First-principles data

crystal  theory  remark  result
BeZr on an amorphous ZrO2 substrate  r2SCAN with HSE06 band edges  a learned potential made the glass; doubtful  p-type Schottky barrier height 4.22 eV
amorphous B0.6Lu0.4O1.5/GaN interface  r2SCAN with hybrid band edges  a learned potential made the glass  valence band offset (hole barrier) 1.293 eV
Mn3Mo on an amorphous HfO2 substrate  r2SCAN with HSE06 band edges  a learned potential made the glass; doubtful  p-type Schottky barrier height 3.865 eV
amorphous Dy0.8Al0.2O1.5 on GaN  r2SCAN with hybrid band edges  a learned potential made the glass; 4f levels left out  valence band offset (hole barrier) 1.329 eV